{"compound": "AgIn2SbTe2", "space_group": "Cmc21, #36", "system": "(100)-oriented surface, film thickness 13.7 Å", "method": "HSE", "computed Eg^dir [eV]": 0.861}
{"compound": "ScAgSn", "space_group": "P-6m2, #187", "system": "(11-20)-oriented surface, film thickness 9.3 Å", "method": "vdW-DF", "density of states within about 0.2 eV of the Fermi energy [states/eV per atom]": 0.835}
{"compound": "Sc2FePt", "space_group": "Fm-3m, #225", "system": "V_Sc^{0}, periodic cell with 32 atoms", "method": "r²SCAN", "density of states within about 0.4 eV of the Fermi energy [states/eV per atom]": 0.485}
{"compound": "RuCo2Rh6", "space_group": "Immm, #71", "method": "TM", "density of states within about 0.4 eV of the Fermi energy [states/eV per atom]": 1.362, "degree of spin polarisation around EF [%]": 5.10, "largest atomic spin magnetic moment [Bohr magnetons]": 1.300}
{"compound": "Sr2LaFe3O9", "space_group": "P-3m1, #164", "method": "GGA-PBEsol", "average volume per atom [Å³/atom]": 11.0}
{"compound": "L12 Pt3In", "space_group": "Pm-3m, #221", "system": "Rh_In, 1 in every 8 substituted", "method": "HSE", "remark": "doubtful: it includes the strain energy of another functional's geometry", "ΔE_sub [eV]": 2.67}
{"compound": "Mo2S3Te", "space_group": "P-3m1, #164", "system": "V_Mo^{0} (next to 6 S), 36-site supercell, all Δμ = 0 relative to the elemental phases", "method": "HSE06+D3(BJ)", "remark": "doubtful: it includes the strain energy of another functional's geometry", "E_form [eV]": 6.83}
{"compound": "LaCN2F", "space_group": "Cmcm, #63", "method": "PET-MAD-S 1.6 (machine-learned potential)", "ΔHf [eV atom⁻¹]": -1.93}
{"compound": "Pt2Te3", "space_group": "C2/m", "system": "W substituting for Pt (next to 3 Pt and 3 Te), 1 in 12", "method": "rVV10", "density of states within about 0.4 eV of the Fermi energy [states/eV per atom]": 0.397}
{"compound": "Co2AgCu2Al5", "space_group": "Cm, #8", "system": "(010)-oriented surface, film thickness 6.0 Å", "method": "HSE12s", "remark": "doubtful: it includes the strain energy of another functional's geometry", "surface energy per unit area [J m-2]": 1.52}
{"compound": "Zr2Al2Si2C5", "space_group": "R-3m", "system": "neutral Al vacancy, 33-atom cell", "method": "HSE", "density of states within about 0.4 eV of the Fermi energy [states/eV per atom]": 0.193}
{"compound": "Al4Ti3C6", "space_group": "R-3m, #166", "method": "GGA-PBEsol", "compression modulus [GPa]": 206}
{"compound": "CaAu4Cd2", "space_group": "I4/mmm, #139", "system": "(100)-oriented surface, film thickness 7.1 Å", "method": "v2-sregTM", "work function φ [eV]": 4.32}
{"compound": "Ba2Au3Si", "space_group": "Pmm2, #25", "system": "C_i^{0}, periodic cell with 24 atoms", "method": "r²SCAN", "largest atomic shift in the host crystal [Å]": 0.477}
{"compound": "NaInSe2", "space_group": "R-3m, #166", "system": "(11-20)-oriented surface, film thickness 4.0 Å", "method": "r²SCAN", "E_vac − E_VBM [eV]": 5.82}
{"compound": "Nb4W3Mo2", "space_group": "P-3m1, #164", "system": "(10-10)-oriented surface, film thickness 15.6 Å", "method": "HSE", "density of states within about 0.2 eV of the Fermi energy [states/eV per atom]": 0.612}
{"compound": "Cd3ZnS3Te", "space_group": "Cm, #8", "method": "PET-MAD-S 1.6 (machine-learned potential)", "shear modulus (VRH average) [GPa]": 17.11, "modulus of elasticity (Hill average) [GPa]": 46.44, "Hill-averaged Poisson ratio": 0.357, "isotropic aggregate VP [km s⁻¹]": 3.926, "transverse elastic wave velocity in the polycrystal [km s⁻¹]": 1.852, "Debye temperature (elastic) [K]": 209.3}
{"compound": "CoNiSi", "space_group": "Pnma, #62", "system": "(110)-oriented surface, film thickness 4.4 Å", "method": "HSE03", "net magnetic moment μ [μ_B/atom]": 0.56}
{"compound": "Mg4Pd5Cu", "space_group": "P4/mmm, #123", "system": "(110)-oriented surface, film thickness 8.9 Å", "method": "r²SCAN", "work function φ [eV]": 4.14}
{"compound": "Na4GaI5", "space_group": "C2/m, #12", "system": "(100)-oriented surface, film thickness 19.7 Å", "method": "MS1", "computed Eg^dir [eV]": 3.386}
{"compound": "BaTiO3", "space_group": "Pm, #6", "system": "V_O^{0} (next to 2 Ti), periodic cell with 30 atoms", "method": "GGA-PBEsol", "remark": "doubtful: the moment doesn't fit the electron count, so bands are partly filled on this k-mesh", "total spin moment ms of the cell [Bohr magnetons]": 1.378, "largest atomic spin magnetic moment [Bohr magnetons]": 0.164}
{"compound": "Ba2Au3", "space_group": "R-3m, #166", "system": "(11-20)-oriented surface, film thickness 11.9 Å", "method": "GGA-PBEsol", "density of states within about 0.2 eV of the Fermi energy [states/eV per atom]": 0.471}
{"compound": "Pb6SSe3Te2", "space_group": "C2/m, #12", "system": "Se_Pb^{0} (site 2 of 2), 36-site supercell, all Δμ = 0 relative to the elemental phases", "method": "r2SCAN+rVV10", "remark": "doubtful", "E_form [eV]": 1.94}
{"compound": "Hf3GaO", "space_group": "Cmcm, #63", "method": "r²SCAN", "ρ [g cm⁻³]": 12.71, "average nearest-neighbor distance ⟨dNN⟩ [Å]": 2.362, "cell length a [Å]": 3.379, "c lattice constant [Å]": 8.603, "Hf–neighbour distance averaged over the 2 closest atoms [Å]": 2.285}
{"compound": "inverse Heusler Mn2CoGe", "system": "(110)-oriented surface, film thickness 4.0 Å", "method": "GGA-PBEsol", "density of states within about 0.2 eV of the Fermi energy [states/eV per atom]": 0.775, "largest atomic spin magnetic moment [Bohr magnetons]": 3.669}
{"compound": "HfB2", "system": "(10-11)-oriented film, around 15 angstroms thick, outermost hafnium swapped out for vanadium", "method": "PBEsol+DMFT", "max. long-lived d moment (PM state) [Bohr magnetons]": 0.186, "instantaneous d-shell moment (maximum over sites) [Bohr magnetons]": 1.838, "m*/m_band": 1.161}
{"compound": "Ni9Sn2Sb", "space_group": "I4/mmm, #139", "system": "V_Sn^{0}, 48-site supercell, all Δμ = 0 relative to the elemental phases", "method": "PET-OMat-S (machine-learned potential)", "E_form [eV]": 2.81}
{"compound": "Y5SnSe4", "space_group": "I4/m, #87", "system": "(100)-oriented surface, film thickness 18.3 Å", "method": "DFT-LDA", "remark": "doubtful", "density of states within about 0.2 eV of the Fermi energy [states/eV per atom]": 0.387}
{"compound": "YPdAuAg", "space_group": "I-4m2, #119", "system": "(100)-oriented surface, film thickness 4.2 Å", "method": "MS1", "computed band gap Eg [eV]": 0.00}
{"compound": "Cu2HfS2Se", "space_group": "C2/m, #12", "system": "(001)-oriented surface, film thickness 6.6 Å", "method": "GGA-PBEsol", "electron affinity χ [eV]": 3.90}
{"compound": "BaZrSiO5", "space_group": "C2/c, #15", "system": "K_Ba, 1 in every 4 substituted", "method": "r²SCAN", "total spin moment ms of the cell [Bohr magnetons]": 1, "largest atomic spin magnetic moment [Bohr magnetons]": 0.165}
{"compound": "Zr4NbC4", "space_group": "I4/m", "system": "(001) surface, 7.0 Å film", "method": "r²SCAN", "average nearest-neighbor distance ⟨dNN⟩ [Å]": 2.216, "distance between the top and bottom atomic planes of the slab [Å]": 4.725, "shortest interatomic contact [Å]": 2.194}